Computed values

Task: estimate the r2SCAN+D3(BJ) result for a sheet of Janus SnSSe in P3m1 (1 layer).
Answer: ⟨dNN⟩ 2.627 Å, z_max − z_min of the atomic positions 3.042 Å and a 3.740 Å

Q: What does rVV10 give for InGaSeTe in P3m1 (remark: doubtful: it relaxed to a cell whose proportions differ from the given one's by over 8%)?
A: The single-crystal elastic constant C13 is 18.08 GPa, the single-crystal elastic constant C33 is 33.29 GPa, the single-crystal elastic constant C44 is 12.72 GPa and the Hill-averaged Poisson ratio is 0.281.